DFT results

Formula & Case & Theory & Remark & Result \\
\hline
the reaction AlH(CH3)2* → AlH(CH3)* + CH3* on Al/Sc-terminated Al3Sc(111) precovered with 5.2 I per nm² & 1.16 nm² cell & harmonic transition-state theory on optB88-vdW//rev-vdW-DF2 & the same calculation in rev-vdW-DF2 missed its lab check on clean surfaces' barriers; only an estimate, as no saddle converged & log10 of the backward rate constant in s⁻¹ (300 °C, per site at unit coverages) 4.2; log10 of the reaction probability per collision from the gas (300 °C, if the layer doesn't block it) -4.0 \\
amorphous In-Ga-Zn oxide (In:Ga:Zn = 4:1:1) & In atom (neighbours O at 2.07, 2.11, 2.13, 2.17, 2.19 and 2.47 Å; nearest metal In at 3.23 Å; 5.08 Å from the defect) at an O vacancy with one H 2.0 Å away (charge 0; as H on metal; the missing O was bonded to 3 In and 1 Zn; the metals nearest to the vacant site are In at 1.9 Å, Ga at 1.9 Å, In at 2.5 Å, In at 3.0 Å and Zn at 3.0 Å) & r2SCAN & a learned potential made the glass; the structure isn't a minimum in HSE06; it may ionize in a larger cell; this form is never the stable one in HSE06 & net s spin on the atom (in its PAW sphere) 0.001 electrons; net p spin on the atom (in its PAW sphere) 0.000 electrons; net d spin on the atom (in its PAW sphere) 0.000 electrons \\